{"compound": "PtSe2", "system": "sheet", "method": "DFT-r2SCAN", "mean distance to the nearest neighbour [Å]": 2.511, "height between the outermost atoms [Å]": 2.640, "lattice constant a [Å]": 3.700, "mean distance from the Pt site to its 6 nearest neighbours [Å]": 2.511}
{"compound": "PbSrTi₂O₆", "space_group": "No. 123", "method": "SevenNet-0+D3(BJ) (machine-learned potential)", "energy of formation [eV/atom]": -2.84}
{"compound": "In5P4As", "space_group": "Imm2", "method": "optB88-vdW", "remark": "doubtful: it includes the strain energy of another functional's geometry", "energy of formation [eV/atom]": -0.22}
{"compound": "Dy₂MnRu", "space_group": "No. 158", "method": "DFT-PBE", "energy of formation [eV/atom]": -0.07}